{"compound": "clean Ir(111)", "system": "C atom (bonded to 3 H and C) of intact adsorbed EtOH, coverage 0.98 × 10¹⁴ cm⁻²", "method": "PBEsol ΔSCF on r2SCAN+rVV10 geometries", "core-level C 1s binding energy (from the Fermi level, calibrated to one measured line) [eV]": 284.28}
{"compound": "bare W(110)", "system": "C atom (in C2H6N; bonded to 3 H and N; one of 2 alike) of the adsorbed product of the step SiMe3(NMe2) → SiMe3* + NMe2*, coverage 0.88 per nm²", "method": "RPBE ΔSCF on r2SCAN+rVV10 geometries", "remark": "its lab check passed, but had no case like this; the product may have lower forms", "core-level C 1s binding energy (from the Fermi level, calibrated to one measured line) [eV]": 285.29}
{"compound": "clean Cu(111)", "system": "C atom (bonded to H, C and N; one of 2 alike) of intact adsorbed 1,3-dimethylimidazol-2-ylidene, coverage 1.14 × 10¹⁴ cm⁻²", "method": "RPBE ΔSCF on r2SCAN+rVV10 geometries", "remark": "its lab check passed, but had no case like this; the hole is probably overscreened in this small cell; a charge-transfer final state, so the main line may lie higher", "core-level C 1s binding energy (from the Fermi level, calibrated to one measured line) [eV]": 286.09}
{"compound": "clean monoclinic HfO2(-111) slab", "system": "C atom (bonded to H, O and 2 C) of intact adsorbed iPrOH, coverage 0.76 × 10¹⁴ cm⁻²", "method": "r2SCAN ΔSCF on r2SCAN+rVV10 geometries", "remark": "its lab check passed, but had no case like this", "core-level C 1s binding energy (from the vacuum level of the adsorbate-free surface, calibrated to one measured line) [eV]": 291.91}
{"compound": "hydroxylated monoclinic ZrO2(-111), with 4.5 bridging OH per nm²", "system": "C atom (in C5H9O2; bonded to 4 C) of reacted tBuCOOH (split into C5H9O2 (on Zr) and H (on O)), coverage 0.75 per nm²", "method": "r2SCAN ΔSCF on r2SCAN+rVV10 geometries", "remark": "its lab check passed, but had no case like this; other products may be lower", "core-level C 1s binding energy (from the vacuum level of the adsorbate-free surface, calibrated to one measured line) [eV]": 290.21}
{"compound": "dried amorphous SiO2, with strained, exposed Si and 1.4 free OH per nm²", "system": "C atom (in C6H18MoN3; bonded to 3 H and N; one of 6 alike) of reacted Mo(NMe2)4 (split into C6H18MoN3 (on O) and C2H6N (on Si)), coverage 0.69 per nm²", "method": "HSE06 ΔSCF on r2SCAN+rVV10 geometries", "remark": "its lab check passed, but had no case like this; one small patch, and a learned potential made the glass; the surface is metastable, as it has a lower form; other products may be lower", "core-level C 1s binding energy (from the vacuum level of the adsorbate-free surface, calibrated to one measured line) [eV]": 290.54}
{"compound": "pristine NiAl (110) facet", "system": "C atom (bonded to 2 H, C and S) of intact adsorbed EtSH, coverage 1.08 × 10¹⁴ cm⁻²", "method": "RPBE ΔSCF on r2SCAN+rVV10 geometries", "remark": "its lab check passed, but had no case like this", "core-level C 1s binding energy (from the Fermi level, calibrated to one measured line) [eV]": 285.32}
{"compound": "amorphous InGaZnO4 bearing 6.9 OH groups per square nanometer", "system": "C atom (in CO; bonded to O, and to O and In of the surface) of reacted CO (turned into CHO2 (with OH from the slab, on In and Zn)), coverage 0.86 × 10¹⁴ cm⁻²", "method": "r2SCAN ΔSCF on r2SCAN+rVV10 geometries", "remark": "its lab check passed, but had no case like this; one small patch, and a learned potential made the glass; the surface is metastable, as it has a lower form; other products may be lower; less sure, as electrons probably drifted into a level that the hole pulls down", "core-level C 1s binding energy (from the vacuum level of the adsorbate-free surface, calibrated to one measured line) [eV]": 292.80}
{"compound": "F–Si(100)(2×1) with one Si–F bond per dimer atom", "system": "C atom (in C2H6Ga; bonded to 3 H and Ga; one of 2 alike) of reacted GaMe3 (split into C2H6Ga (on Si) and CH3 (on Si)), coverage 0.85 × 10¹⁴ cm⁻²", "method": "r2SCAN ΔSCF on r2SCAN+rVV10 geometries", "remark": "its lab check passed, but had no case like this; other products may be lower", "core-level C 1s binding energy (from the vacuum level of the adsorbate-free surface, calibrated to one measured line) [eV]": 289.31}
{"compound": "bare Mo(110)", "system": "C atom (bonded to H, N and C) of intact adsorbed pyridine, coverage 0.89 per nm²", "method": "RPBE ΔSCF on r2SCAN+rVV10 geometries", "remark": "its lab check passed, but had no case like this", "core-level C 1s binding energy (from the Fermi level, calibrated to one measured line) [eV]": 285.12}
{"compound": "(0001) face of beta-Si3N4 bearing 6.0 NH2 and 6.0 NH species per square nanometre", "system": "C atom (bonded to 3 H and O; one of 4 alike) of intact adsorbed Hf(OMe)4, coverage 0.67 × 10¹⁴ cm⁻²", "method": "HSE06 ΔSCF on r2SCAN+rVV10 geometries", "remark": "its lab check passed, but had no case like this", "core-level C 1s binding energy (from the vacuum level of the adsorbate-free surface, calibrated to one measured line) [eV]": 290.43}
{"compound": "clean (010) face of orthorhombic NiSi (Pnma, shortest axis b)", "system": "C atom (in C8H13Pt; bonded to 3 H and C) of reacted Pt(MeCp)Me3 (split into C8H13Pt (on Si) and CH3 (on Si)), coverage 0.89 × 10¹⁴ cm⁻²", "method": "r2SCAN ΔSCF on r2SCAN+rVV10 geometries", "remark": "its lab check passed, but had no case like this; the thin slab distorts; the surface is metastable, as it has a lower form; other products may be lower; the hole is probably overscreened in this small cell; a charge-transfer final state, so the main line may lie higher", "core-level C 1s binding energy (from the Fermi level, calibrated to one measured line) [eV]": 285.82}
{"compound": "clean α-Al2O3(0001) surface", "system": "C atom (in C9H24HfN3; bonded to 3 H and C; 2.9 Å above the adsorbate-free surface's top heavy atom) of the adsorbed product of the step Hf(NEtMe)4 → Hf(NEtMe)3* + NEtMe*, coverage 0.73 × 10¹⁴ cm⁻²", "method": "PBEsol ΔSCF on r2SCAN+rVV10 geometries", "remark": "its lab check passed, but had no case like this; the product may have lower forms", "core-level C 1s binding energy (from the vacuum level of the adsorbate-free surface, calibrated to one measured line) [eV]": 288.98}
{"compound": "bare Ru(0001)", "system": "C atom (in C6H14NSi; bonded to 3 H and C; one of 4 alike) of reacted SiH3(NiPr2) (split into C6H14NSi (on Ru) and 3 × H (on Ru)), coverage 0.99 per nm²", "method": "PBEsol ΔSCF on r2SCAN+rVV10 geometries", "remark": "its lab check passed, but had no case like this; other products may be lower; the hole is probably overscreened in this small cell; a charge-transfer final state, so the main line may lie higher", "core-level C 1s binding energy (from the Fermi level, calibrated to one measured line) [eV]": 284.53}
{"compound": "gaseous N,N'-di-tert-butylacetamidine (HtBu-amd)", "system": "C atom (bonded to N and 3 C; C-N 1.47 Å, C-C 1.53 Å), isolated molecule", "method": "RPBE ΔSCF on r2SCAN+rVV10 geometries", "core-level C 1s binding energy (from the vacuum level, calibrated to one measured line) [eV]": 291.37, "core-level C 1s binding-energy shift (relative to C bonded to 4 H in gaseous CH4) [eV]": 0.53}
{"compound": "bare CoSi2(111) slab whose topmost trilayer is Si–Co–Si", "system": "C atom (bonded to 3 H and N; one of 2 alike) of intact adsorbed SiMe3(NMe2), coverage 0.91 × 10¹⁴ cm⁻²", "method": "PBEsol ΔSCF on r2SCAN+rVV10 geometries", "remark": "its lab check passed, but had no case like this", "core-level C 1s binding energy (from the Fermi level, calibrated to one measured line) [eV]": 285.58}
{"compound": "pristine TiN (100) facet", "system": "C atom (bonded to H and 2 C) of intact adsorbed acetylacetone (enol), coverage 0.86 × 10¹⁴ cm⁻²", "method": "PBEsol ΔSCF on r2SCAN+rVV10 geometries", "remark": "its lab check passed, but had no case like this", "core-level C 1s binding energy (from the Fermi level, calibrated to one measured line) [eV]": 284.53}
{"compound": "pristine RuAl (110) facet", "system": "C atom (bonded to 2 O and C, and to Ru of the surface) of intact adsorbed EtCOOH, coverage 1.00 × 10¹⁴ cm⁻²", "method": "RPBE ΔSCF on r2SCAN+rVV10 geometries", "remark": "its lab check passed, but had no case like this", "core-level C 1s binding energy (from the Fermi level, calibrated to one measured line) [eV]": 286.61}
{"compound": "gaseous (2,4-dimethylpentadienyl)(ethylcyclopentadienyl)ruthenium (Ru(EtCp)(dmpd))", "system": "C atom (bonded to H, 2 C and Ru; C-C 1.43 Å, C-Ru 2.19 Å; one of 2 alike), gas phase, single molecule", "method": "PBEsol ΔSCF on r2SCAN+rVV10 geometries", "remark": "its lab check passed, but lacked some of these elements", "core-level C 1s binding energy (from the vacuum level, calibrated to one measured line) [eV]": 289.98, "core-level C 1s binding-energy shift (relative to C bonded to 4 H in gaseous CH4) [eV]": -0.86}
{"compound": "gaseous chlorodimethylaluminium dimer ([AlMe2Cl]2)", "system": "C atom (bonded to 3 H and Al; one of 4 alike), gas phase, single molecule", "method": "r2SCAN ΔSCF on r2SCAN+rVV10 geometries", "remark": "its lab check passed, but lacked some of these elements", "core-level C 1s binding energy (from the vacuum level, calibrated to one measured line) [eV]": 289.53, "core-level C 1s binding-energy shift (relative to C bonded to 4 H in gaseous CH4) [eV]": -1.31, "initial-state part of the C 1s shift (relative to C bonded to 4 H in gaseous CH4) [eV]": -0.31, "final-state (screening) part of the C 1s shift (relative to C bonded to 4 H in gaseous CH4) [eV]": -1.00}
{"compound": "clean Co(0001)", "system": "C atom (bonded to H, C and N, and to Co of the surface; one of 2 alike) of intact adsorbed pyrrole, coverage 1.19 × 10¹⁴ cm⁻²", "method": "RPBE ΔSCF on r2SCAN+rVV10 geometries", "remark": "its lab check passed, but had no case like this", "core-level C 1s binding energy (from the Fermi level, calibrated to one measured line) [eV]": 285.32}
{"compound": "bare MgO(100)", "system": "C atom (bonded to 3 H and N; one of 4 alike) of intact adsorbed Zr(NEtMe)4, coverage 0.71 per nm²", "method": "HSE06 ΔSCF on r2SCAN+rVV10 geometries", "remark": "its lab check passed, but had no case like this", "core-level C 1s binding energy (from the vacuum level of the adsorbate-free surface, calibrated to one measured line) [eV]": 289.95}